Compound, Case, Method, Remark, IR intensity per cell with the field normal to the surface [km/mol]
α-cristobalite SiO₂(101) surface with 4.9 single silanol groups per nm², "band of the O-H stretch of weakly hydrogen-bonded OH bonded to Si (the lower in wavenumber of 2 such; 2 modes per cell) at the reacting site before the step O-H* + SiMe3(NMe2) → O-SiMe3* + HNMe2, A_cell = 1.6 nm²", rev-vdW-DF2, not checked against measurements, 33
(110)-oriented silicon with hydrogen surface termination outside the reaction site, "band of the scissor of GeH2 bonded to Ge and Si (one mode per cell) at the reacting site after the step Ge2H6(g) → Ge2H5* + H* (at two bonded surface atoms (bare Si and bare Si)), A_cell = 1.3 nm²", rev-vdW-DF2, not checked against measurements; the product may have lower forms, 5.7